Simulation summary

gaseous TiPh(NMe2)3
functional: PBE0-D3(BJ)
electric dipole moment: 1.86 D
HOMO energy, E<sub>HOMO</sub>: -6.25 eV
calculated ΔE<sub>HOMO</sub>-LUMO: 5.40 eV
ZPE correction to the electronic energy: 880.2 kJ/mol
absolute entropy at 298 K (standard state): 623 J/(mol K)
harmonic ν̃ of the most intense IR band: 2975 1/cm

a-InGaZnO<sub>4</sub> (low density, 5.24 g/cc), Ga atom (bonded to 4 O; 3.56 Å from the defect) at an O vacancy (charge +2; the missing O was bonded to 1 In and 3 Zn; nearest metals In at 2.2 Å, Zn at 2.3 Å, Zn at 2.4 Å, Zn at 2.5 Å and Ga at 3.6 Å)
functional: HSE06 on r2SCAN geometries
remark: such values missed their lab check; a learned potential made the glass; includes a lasting rearrangement of the glass
⁷¹Ga C_Q: 17.6 MHz

pyrrole adsorbed on amorphous HfO2 with 6.7 OH per nm², molecularly adsorbed at 0.84 per nm²
functional: rev-vdW-DF2//r2SCAN+rVV10
remark: not checked against measurements; one small patch, and a learned potential made the glass
E<sub>ads</sub> (negative for stable adsorption): -0.70 eV

aluminum nitride (AlN), Ta in an interstitial position
functional: DD-RSH-CAM
remark: a lower state may be missing; this method missed its lab check on levels
ZPL for capture of a valence-band hole (initial charge state +2): 3.50 eV
relaxation energy for hole capture in charge state +2: 0.69 eV
mean energy of the phonons coupled to hole capture by a centre of charge +2: 84 meV
Huang–Rhys factor S (lower bound, hole capture, q = +2): 8.2
classical hole capture barrier (q = +2): 2.85 eV
PL peak position for radiative hole capture by the +2 charge state: 2.80 eV

charge-compensated Bi-doped HfO<sub>2</sub>, space group Pbcn (No. 60), 6.25% cation-site doping, 1.56% of O sites vacant, zero external stress, random alloy modelled by one Hf<sub>30</sub>Bi<sub>2</sub>O<sub>63</sub> SQS
functional: HSE06 on r2SCAN+rVV10 geometries
remark: not checked against measurements
calculated VBM–CBM gap (counting any defect levels): 4.20 eV

an isolated pair of neutral Be and N atoms, lowest electronic state found, relative to the separate atoms
functional: scalar-relativistic ωB97M-V
remark: not checked against measurements
energy relative to the separated atoms at R = 0.05 Å: 5947.0 eV
energy relative to the separated atoms at R = 0.07 Å: 3829.7 eV
energy relative to the separated atoms at R = 0.1 Å: 2328.8 eV
energy relative to the separated atoms at R = 0.125 Å: 1667.0 eV
energy relative to the separated atoms at R = 0.15 Å: 1243.3 eV
energy relative to the separated atoms at R = 0.2 Å: 742.4 eV

hexagonal dinickel phosphide (Ni<sub>2</sub>P) in No. 189
functional: rev-vdW-DF2
remark: not checked against measurements
enthalpy of formation (from solid Ni and black phosphorus): -0.48 eV per atom

TaB2 in P6/mmm, Al on B's site
functional: r2SCAN meta-GGA
Bader charge on Al: 2.03 e
Al magnetic moment: 0.0 μB
relaxation volume: 10.9 Å³
minimum Al-B distance: 1.97 Å
minimum Al-Ta distance: 2.54 Å

3L MoS<sub>2</sub> (AbA-BcB-CaC), site letters run upward, anions uppercase, external field D/ε0 measured along the upward normal, nuclei fixed, step = V<sub>above</sub> − V<sub>below</sub> in vacuum once the external field's own potential is taken out
functional: r2SCAN+rVV10
remark: not checked against measurements
step in electrostatic potential at an applied E-field of 2 V nm⁻¹: 2969.0 mV

CCNH<sub>2</sub> on Co(0001)
functional: rev-vdW-DF2
shortest C–Co bond length between adsorbate and surface: 1.85 Å
r(C–C) within the adsorbate: 1.40 Å
internal C-N bond length of the adsorbate: 1.35 Å
d<sub>max</sub>(N-H) within the adsorbate: 1.02 Å

a-SiO<sub>2</sub> slab with 4.1 surface OH per nm², bis(acetylacetonato)dicarbonylruthenium adsorbed on a full inhibitor layer of bis(dimethylamino)dimethylsilane (bound by SiMe2(NMe2)2 + H* → SiC4H12N* + C2H7N; 2.1 per nm²), less one molecule per cell,, cell footprint 1.45 nm²
functional: r2SCAN+rVV10
remark: one patch of a glass that a learned potential made; the reference layer relaxed to a lower form; the slab has a lower form
minimum interatomic distance between O of the adsorbed molecule and H of the substrate surface: 1.67 Å
z-position of the precursor Ru relative to the top heavy atom of the undisturbed layer: 0.2 Å
q<sub>Bader</sub> of the adsorbed molecule: 0.02 e

β-ZrF4(100), ligand transfer F* + HI → I* + HF, which hands I to a top Zr atom (originally bonded to 6 F), 1.54 nm² cell
functional: rev-vdW-DF2//r2SCAN+rVV10
remark: r2SCAN+rVV10 missed its lab check on barriers; a lower path may exist
intrinsic barrier from the adsorbed state: 0.62 eV
TS energy relative to separated reactants: 0.19 eV
energy barrier of the back reaction from the adsorbed products: 0.15 eV
overall energy barrier, desorption included (largest energy rise from any state to any later state): 0.84 eV

the aqueous cleavage of the Sc-O bond of Sc(OH)2(H2O)-OSc(OH)2(H2O) (a cluster model of Sc2O3) by acid hydrolysis with H3O⁺, 3 further explicit waters, etchant at 1 mol/L, hydrolysis
functional: B3LYP-D4/C-PCM
remark: this method missed its lab check; the metal has fewer neighbors than in many solids, so may react far more easily than its film; the metal may hold too few waters; ωB97M-V's barriers on metals are below measured ones; forms with a further bridge, which can be much lower, were left out
Gibbs free energy increase at 25 °C between the two points that define the ωB97M-V barrier: 56.4 kJ/mol

InMe3 adsorbed on bare TiN(111), ending in Ti, coverage 1.08 per nm², reacted: split into InCH3 (on Ti) and 2 × CH3 (on Ti), 2 In-C bonds opened
functional: rev-vdW-DF2
remark: the program warned about an electronic state; may include a change of the slab's magnetic state
shortest bond from adsorbate In to surface Ti: 2.87 Å

CCHCCH<sub>2</sub>O on Ru(10-11)
functional: optB88-vdW//rev-vdW-DF2
remark: the same calculation in rev-vdW-DF2 missed its lab check
E<sub>f</sub> [CH<sub>4</sub>(g)/H<sub>2</sub>O(g)/H<sub>2</sub>(g) reference]: 3.37 eV

gas-phase dissociative electron attachment e⁻ + n-C3F7I → n-C3F7⁻ + I, parent molecule: heptafluoro-1-iodopropane
functional: ωB97M-V//ωB97X-D3(BJ)
remark: not checked against measurements
thermodynamic energy threshold E<sub>thr</sub> at 0 K: 0.11 eV